GGA-PBEsol gives Bi substituting for Ti in Na2TiMoO6 (space group R3) (1 in 4) (remark: doubtful) a total magnetic moment per cell of 0.409 μB and a largest on-site spin moment of 0.040 μB.
GGA-PBEsol gives N substituting for O in anatase-type ZrO2 (space group I41/amd) (1 in 20) a total magnetic moment per cell of 1 μB and a largest on-site spin moment of 0.581 μB.
GGA-PBEsol predicts that neutral V_H in α-magnesium hydride (48-atom cell) has a total magnetic moment per cell of 1 μB and a largest on-site spin moment of 0.016 μB.
GGA-PBE predicts that neutral V_Zr in monoclinic HfZrO4 (HZO) (space group Pc, No. 7) (24-atom cell) has a total magnetic moment per cell of 4 μB and a largest on-site spin moment of 0.800 μB.